Simulation summary

α-quartz O₂Si (#154), Zr_{Si}–Cuᵢ complex, minimum-energy configuration at every charge state / DD-r²SCAN (remark: not checked against measurements) / trace of the relaxation volume tensor for q = +2, EF at the VBM 14.9 Å^3 / Ω_rel for q = +2 with EF at the conduction-band minimum 56.3 Å^3
4H-CSi, Mg_{Si}–Ti_{Si} complex, minimum-energy configuration at every charge state / HSE06 (remark: not checked against measurements) / trace of the relaxation volume tensor for q = -1, EF at the VBM 12.9 Å^3 / Ω_rel for q = -1 with EF at the conduction-band minimum 12.5 Å^3 / strain derivative of the defect formation energy, dE_f/dε, for biaxial tension in the (001) plane, q = -1, EF at the VBM -305 meV/% / rate of change of the formation energy with uniaxial-stress tensile strain along [100], q = -1, Fermi energy at the valence band edge, lowest value over orientations -167 meV/% / max ∂E_form/∂ε for [100] uniaxial stress, tension positive, maximum taken over orientations, charge state q = -1, εF = VBM -86 meV/%
beta-Ga₂O₃, Zn_{Ga}–Liᵢ complex, minimum-energy configuration at every charge state / DD-r²SCAN (remark: not checked against measurements) / trace of the relaxation volume tensor for q = +2, EF at the VBM 12.4 Å^3 / Ω_rel for q = +2 with EF at the conduction-band minimum 26.8 Å^3
m-HfO₂, S_{O}–W_{Hf} complex, minimum-energy configuration at every charge state / DD-r²SCAN (remark: not checked against measurements) / trace of the relaxation volume tensor for q = +2, EF at the VBM -3.1 Å^3 / Ω_rel for q = +2 with EF at the conduction-band minimum -0.6 Å^3 / strain derivative of the defect formation energy, dE_f/dε, for biaxial tension in the (001) plane, q = +2, EF at the VBM -151 meV/% / strain coefficient of the formation energy for uniaxial stress along [100], tension positive, charge state q = +2, EF = VBM 91 meV/%
monoclinic O₂Zr, Ge_{Zr}–N_{O} complex, minimum-energy configuration at every charge state / r²SCAN (remark: not checked against measurements) / trace of the relaxation volume tensor for q = +3, EF at the VBM 0.6 Å^3 / Ω_rel for q = +3 with EF at the conduction-band minimum 1.0 Å^3 / strain derivative of the defect formation energy, dE_f/dε, for biaxial tension in the (001) plane, q = +3, EF at the VBM -65 meV/% / strain coefficient of the formation energy for uniaxial stress along [100], tension positive, charge state q = +3, EF = VBM 0 meV/%
GaN, Os_{Ga}, minimum-energy configuration at every charge state / HSEsol (remark: not checked against measurements) / Ω_rel at q = 0 3.6 Å^3 / strain derivative of the formation energy in charge state 0 under tensile biaxial strain in the (001) plane -125 meV/% / dE_f/dε for uniaxial stress ∥ [100] (ε > 0 in tension, q = 0, min. over orientations) -60 meV/% / maximum ∂E_form/∂ε over orientations, uniaxial tension along [100] with lateral relaxation, charge state 0 -5 meV/%
α-Al2O3 (R-3c), Cl on O's site next to F on O's site, in its lowest form at each charge / HSE06 (remark: not checked against measurements) / trace of the relaxation volume tensor for q = -2, EF at the VBM 28.0 Å^3 / Ω_rel for q = -2 with EF at the conduction-band minimum 11.6 Å^3 / strain derivative of the defect formation energy, dE_f/dε, for biaxial tension in the (001) plane, q = -2, EF at the VBM -1004 meV/% / rate of change of the formation energy with uniaxial-stress tensile strain along [100], q = -2, Fermi energy at the valence band edge, lowest value over orientations -467 meV/% / max ∂E_form/∂ε for [100] uniaxial stress, tension positive, maximum taken over orientations, charge state q = -2, εF = VBM -217 meV/%
rutile SnO2 (P42/mnm), Rh on Sn's site, in its lowest form at each charge / r²SCAN (remark: not checked against measurements) / Ω_rel at q = 0 -4.5 Å^3
Si, In_{Si}–Niᵢ complex, minimum-energy configuration at every charge state / DD-r²SCAN / trace of the relaxation volume tensor for q = -1, EF at the VBM 14.5 Å^3 / Ω_rel for q = -1 with EF at the conduction-band minimum 17.3 Å^3 / strain derivative of the defect formation energy, dE_f/dε, for biaxial tension in the (001) plane, q = -1, EF at the VBM -114 meV/% / rate of change of the formation energy with uniaxial-stress tensile strain along [110], q = -1, Fermi energy at the valence band edge, lowest value over orientations -59 meV/% / max ∂E_form/∂ε for [110] uniaxial stress, tension positive, maximum taken over orientations, charge state q = -1, εF = VBM -47 meV/%
AlN, C_{N}–C_{N} complex, minimum-energy configuration at every charge state / DD-r²SCAN (remark: the spin is unsure; not checked against measurements) / trace of the relaxation volume tensor for q = +2, EF at the VBM 11.6 Å^3 / Ω_rel for q = +2 with EF at the conduction-band minimum 25.7 Å^3 / strain derivative of the defect formation energy, dE_f/dε, for biaxial tension in the (001) plane, q = +2, EF at the VBM -73 meV/% / rate of change of the formation energy with uniaxial-stress tensile strain along [100], q = +2, Fermi energy at the valence band edge, lowest value over orientations -42 meV/% / max ∂E_form/∂ε for [100] uniaxial stress, tension positive, maximum taken over orientations, charge state q = +2, εF = VBM 6 meV/%
AsGa, Moᵢ, minimum-energy configuration at every charge state / HSE06 / trace of the relaxation volume tensor for q = +1, EF at the VBM 8.5 Å^3 / Ω_rel for q = +1 with EF at the conduction-band minimum 27.3 Å^3 / strain derivative of the defect formation energy, dE_f/dε, for biaxial tension in the (001) plane, q = +1, EF at the VBM -44 meV/% / rate of change of the formation energy with uniaxial-stress tensile strain along [110], q = +1, Fermi energy at the valence band edge, lowest value over orientations -28 meV/% / max ∂E_form/∂ε for [110] uniaxial stress, tension positive, maximum taken over orientations, charge state q = +1, εF = VBM -15 meV/%
trigonal Al₃Ni₂ (#164), Ruᵢ–V_{Al} complex, vacancy on the 2d Al site, in a hole beside the vacant site / r²SCAN / Ω_rel (supercell size: 180 sites) 0.9 Å^3 / d_min(defect–Al) 2.48 Å / distance from the Ru defect atom to the center of the vacant site 2.40 Å / Bader charge on the Ru point-defect atom -2.58 e